Simulation summary

We ran HSE06@PBE on RbNaH2O2 (No. 6) (ε_[001] = -3%, uniaxial) and found that its calculated bandgap is 4.37 eV.
We ran LDA on MnNi3 (Pm-3m) and found that its DOS near EF (about ±0.2 eV) is 1.226 states/eV per atom, its mean magnitude of the group velocity on the Fermi surface is 2.218 10⁵ m/s, its spin polarization near the Fermi level is 20.52 % and its largest local magnetic moment (spin contribution) is 2.723 μB. In experiments on MnNi3 (Pm-3m), the ordered moment is 3.2 μB (for Mn, ordered alloy).
When Sc3LuN (No. 221) (cell parameters taken from Sc3InN) is calculated with PBEsol, the wavenumber of the lowest-lying optical phonon at the Brillouin zone centre (negative if imaginary) is 151.2 1/cm.
When Tl3AsSe2S (No. 8) (ε_[001] = +1.6%, uniaxial) is calculated with LDA, the calculated lowest direct bandgap is 0.229 eV.